First-principles data

According to SevenNet-l3i5 (machine-learned potential), Hf3NbN4 (space group Pm-3m) has a maximum zone-centre vibrational frequency of the computational cell of 514.5 cm⁻¹.

At the DFT-PBEsol level, RbSbO3 (space group Pm-3m) shows a maximum zone-centre vibrational frequency of the computational cell of 739.8 cm⁻¹.

At the DFT-PBE level, gallium monoarsenide shows a maximum zone-centre vibrational frequency of the computational cell of 250.7 cm⁻¹.

According to rev-vdW-DF2, diarsenic trisulfide (space group C2/m) has a maximum zone-centre vibrational frequency of the computational cell of 330.6 cm⁻¹.

At the DFT-PBEsol level, AlInN2 (space group P-4m2) shows a maximum zone-centre vibrational frequency of the computational cell of 648.4 cm⁻¹.

At the DFT-PBE level, a two-dimensional structure of ZrTi2Se6 shows a maximum zone-centre vibrational frequency of the computational cell of 279.6 cm⁻¹.

At the PET-OMAD-S (machine-learned potential) level, CsKAgBiI5Br (space group Imm2) shows a maximum zone-centre vibrational frequency of the computational cell of 142.5 cm⁻¹.

According to DFT-PBEsol, chalcopyrite magnesium silicon arsenide has a maximum zone-centre vibrational frequency of the computational cell of 390.3 cm⁻¹.

At the DFT-PBEsol level, RuTeSe (space group P213) shows a maximum zone-centre vibrational frequency of the computational cell of 257.8 cm⁻¹ and a RuTe2–RuSe2 mixing energy (Pa-3 endmembers as reference) of 13.37 meV per atom.

According to PBE+D3, Ca4SnPbO8 (space group P2/m) has a maximum zone-centre vibrational frequency of the computational cell of 557.5 cm⁻¹ and a Ca2PbO4–Ca2SnO4 mixing energy (Pbam endmembers as reference) of 2.294 meV per atom.

According to DFT-PBE, HfSnO4 (space group I41/amd) has a maximum zone-centre vibrational frequency of the computational cell of 813.5 cm⁻¹.

At the SevenNet-0 (machine-learned potential) level, Sc2GaPO7 (space group Cm) shows a maximum zone-centre vibrational frequency of the computational cell of 1080 cm⁻¹.

At the SevenNet-l3i5 (machine-learned potential) level, KNaLa2Sn4O12 (space group Pmm2) shows a maximum zone-centre vibrational frequency of the computational cell of 737.3 cm⁻¹.

According to PET-MAD-S 1.6 (machine-learned potential), zinc-blende GaP (space group F-43m) has a maximum zone-centre vibrational frequency of the computational cell of 356.4 cm⁻¹.

At the PET-MAD-S 1.6 (machine-learned potential) level, Li2AuF5 (space group Cmcm) shows a maximum zone-centre vibrational frequency of the computational cell of 647.0 cm⁻¹.

According to DFT-PBEsol, GeScBiTe4 (space group I-4m2) has a maximum zone-centre vibrational frequency of the computational cell of 218.5 cm⁻¹.

According to DFT-r2SCAN, cubic lead zirconium oxide has a maximum zone-centre vibrational frequency of the computational cell of 842.9 cm⁻¹.

At the PET-OMat-S+D3(BJ) (machine-learned potential) level, Li2TaNbO6 (space group R3) shows a maximum zone-centre vibrational frequency of the computational cell of 882.2 cm⁻¹ and a LiNbO3–LiTaO3 mixing energy (R3c endmembers as reference) of 2.594 meV per atom.

At the SevenNet-l3i5 (machine-learned potential) level, Ti2S3O (space group Amm2) shows a maximum zone-centre vibrational frequency of the computational cell of 512.8 cm⁻¹.

At the DFT-PBE level, Hg2Zn2Se2TeS (space group R3m) shows a maximum zone-centre vibrational frequency of the computational cell of 253.5 cm⁻¹.

At the rSCAN level, Al3GaP4 (space group P-43m) shows a maximum zone-centre vibrational frequency of the computational cell of 440.3 cm⁻¹ and an AlP–GaP mixing energy (F-43m endmembers as reference) of 1.786 meV per atom.

At the MACE-MPA-0 (machine-learned potential) level, YInAl2O6 (space group R32) shows a maximum zone-centre vibrational frequency of the computational cell of 708.3 cm⁻¹.

At the MACE-MPA-0 (machine-learned potential) level, CoRuSi4 (space group Pmmn) shows a maximum zone-centre vibrational frequency of the computational cell of 427.1 cm⁻¹.

According to PBE+D3(BJ), MgCd2ZnS2O2 (space group Amm2) has a maximum zone-centre vibrational frequency of the computational cell of 548.8 cm⁻¹.